[r2SCAN+D4] In2Al5GaTeSe3S4 [Cm] (remark: doubtful: it includes the strain energy of another functional's geometry): mixing energy relative to In2Al5GaTe4S4 and In2Al5GaSe4S4 in the Cm structure = 0.201 meV per atom
[LDA] VMoPt14 [P4/mmm, No. 123], H_{i}^0, 32-atom cell, μi = μi(pure element) (remark: doubtful: it includes the strain energy of another functional's geometry): energy of formation = -0.1 eV
[PBEsol] Ag2Zn2AlGaSe6 [P1, No. 1]: bulk modulus K = 61 GPa
[DD-r2SCANH] Sr2CuGaO3S [P4/nmm, No. 129], Sn_{Ga}, doped with 25% tin: computed gap between the highest occupied and lowest unoccupied levels = 0.000 eV
[LAK] Ga4AlBP6 [P3m1, No. 156]: computed largest energy gap near the Fermi level = 1.253 eV, computed gap between the highest occupied and lowest unoccupied levels = 1.253 eV
[r2SCAN+D4] CsGaBiH [P3m1, No. 156], H_{i}^0, 36-atom cell, μi = μi(pure element) (remark: doubtful): energy of formation = 0.8 eV
[HISS] Sr4Ca3Au2 [C2/m], neutral Sr vacancy (15-fold site), 27-atom cell: electronic DOS in a window of about ±0.4 eV centered on the Fermi energy = 0.716 states/eV per atom
[r2SCAN+SOC] Sc4PtAu2Zn [R-3m, No. 166]: electronic DOS in a window of about ±0.2 eV centered on the Fermi energy = 0.587 states/eV per atom
[LDA] BiSb2GaSe6, V_{Sb}^0 (5-fold site) in a sheet, 20-atom supercell: net spin magnetisation per cell = 1 μB, largest atomic spin magnetic moment = 0.237 μB
[HSE06] NbAu2 [I4/mmm, No. 139], (0 0 1) surface, 6.0 Å thick film: computed band gap = 0.0 eV
[r²SCAN] TaW3S4Se4 [Imm2, No. 44], Ta_{i}^0, 24-atom cell, μi = μi(pure element) (remark: doubtful: it includes the strain energy of another functional's geometry): energy of formation = 1.2 eV
[PET-OMAD-S (machine-learned potential)] Sc3Ir2Ga3 [P31m, No. 157], Hf_{Sc}, on 1 of 9 sublattice sites: substitution energy E_sub = 0.1 eV
[mBEEF] SrRhGa3 [I4mm, No. 107], (1 0 0) surface, 13.0 Å thick film: electronic DOS in a window of about ±0.2 eV centered on the Fermi energy = 0.532 states/eV per atom
[mBEEF] CsOsF6 [R-3m, No. 166]: average volume per atom = 19 Å^3/atom
[HSE06] MgSe2 [C2/m, No. 12], (0 0 1) surface, 9.7 Å thick film: ionisation energy = 6.4 eV
[HSE06] BaCuO2 [P3121, No. 152], He_{i}^0, 36-atom supercell: electronic DOS in a window of about ±0.4 eV centered on the Fermi energy = 0.320 states/eV per atom
[HISS+SOC] Pb3SnSe4 [C2/m, No. 12] (remark: doubtful: the gap is so narrow that the bands may be crossed or inverted): computed minimum vertical band gap = 0.128 eV
[HSE06] YPtP [P-6m2, No. 187], (11-20) surface, 12.2 Å thick film (remark: doubtful: it includes the strain energy of another functional's geometry): surface energy σ = 1.5 J/m^2
[PBEsol+SOC] Hf2Mn3Ge [P63/mmc, No. 194]: net magnetic moment μ = 0.2 Bohr magnetons per atom
[PET-OMat-S (machine-learned potential)] ScFeGe [P4/nmm, No. 129], Pt_{Fe}, on 1 of 8 sublattice sites: substitution energy E_sub = -1.0 eV
[HSE06] Ti4GaSn [P-6m2], (11-20) surface, 9.2 Å film (remark: doubtful: it includes the strain energy of another functional's geometry): surface energy σ = 1.7 J/m^2
[AM05] Ir4Ni5 [I4/mmm], neutral Ni vacancy (next to 6 Ir and 6 Ni), 27-atom cell, Ni-rich (remark: doubtful: it includes the strain energy of another functional's geometry): energy of formation = 1.9 eV
[r²SCAN] W2Co [I4/mcm, No. 140], (1 0 1) surface, 3.7 Å thick film: nearest-neighbor distance averaged over all atoms = 2.434 Å, film thickness measured between the outermost atomic centers = 2.038 Å, minimum interatomic distance = 2.393 Å
[rMS-RPBEl] CdZnS2 [I-42d], (110) surface, 7.9 Å film: ionisation energy = 6.0 eV